Task: estimate the r2SCAN result for P substituting for S (next to 1 Mg and 3 Zn) in MgZn3S2Te2 in Pm (1 in 8).
Answer: a 6.703 Å, lattice parameter b 3.999 Å, lattice parameter c 7.363 Å, average distance from the dopant site to its 4 nearest neighbors 2.337 Å and atomic volume change ΔΩ/Ω0 -0.232 %

Q: What does r2SCAN give for a tin-on-germanium substitution (SnGe) in calcium orthogermanate in Fddd, No. 70 (1 in 4)?
A: The a is 6.375 Å, the lattice parameter b is 10.25 Å, the lattice parameter c is 12.24 Å, the average distance from the dopant site to its 4 nearest neighbors is 1.948 Å and the atomic volume change ΔΩ/Ω0 is 2.502 %.

Q: What does r2SCAN give for Ta substituting for Ru in RuAl2 in I4/mmm (1 in 9)?
A: The a is 3.148 Å, the lattice parameter c is 8.509 Å, the average distance from the dopant site to its 14 nearest neighbors is 2.836 Å and the atomic volume change ΔΩ/Ω0 is 2.408 %.

Task: estimate the PBEsol result for Pb substituting for La in La2NiO4 in Cmce (25% Pb).
Answer: a 5.348 Å, lattice parameter b 12.61 Å, lattice parameter c 5.348 Å, average distance from the dopant site to its 8 nearest neighbors 2.672 Å and atomic volume change ΔΩ/Ω0 -0.542 %